Simulation summary

Mo4STe7 in P3m1 (+2.4% biaxial strain in the (0001) plane, other dimensions held) was studied in rev-vdW-DF2 (remark: doubtful), where its strain energy equals 13.45 meV/atom. Hg2STe in P-4m2, #115 ((001) in-plane biaxial strain of -1%) was studied in PBEsol, where its V/N equals 29.6 Å^3/atom.